the gas-phase dissociation CrBr → Cr + Br by CCSD(T)//ωB97X-D3(BJ) (remark: not checked against measurements; includes a large, rough spin-orbit shift) => bond dissociation energy at 0 K 3.31 eV